Calculated properties

According to r2SCAN meta-GGA, K₂Sn₂W₃O₁₂ in I2₁3 has a V/N of 20.0 Å3/atom.
At the r2SCAN meta-GGA level, Sc₈Hf₂N₉ in R3̄m shows a V/N of 12.0 Å3/atom.